Simulation summary

Calculations on HfZrTi2O8 in Pm with PET-MAD-S 1.6 (machine-learned potential) (remark: doubtful: the cell and its end members may not have kept one structure) yield an energy relative to the composition-weighted average of ZrTiO4 and HfTiO4 in their P21/m forms of 0.202 meV per atom.